Simulation summary

Formula  Case  Theory  Alloy formation energy referenced to the corresponding InGaS2 and InGaSe2 sheets [meV/atom]
Ga1 In1 S1 Se1  two-dimensional crystal  PET-OMAD-S (machine-learned potential)  2.539